Computed values

Task: estimate the HISS result for near-interfacial V_O defect with one H atom added, a-Al₂O₃ on a-InGa₃Zn₂O₈ (at a depth of 2.6 Å in amorphous InGa₃Zn₂O₈ from interface 1) (remark: one site in one model; shallow levels aren't counted; the passivant doesn't stay bonded at the defect; includes a wider rearrangement of the stack).
Answer: stable charge state at the VBM of amorphous InGa₃Zn₂O₈ 3 e and stable charge state with the Fermi level at the conduction band minimum of a-InGa₃Zn₂O₈ 1 e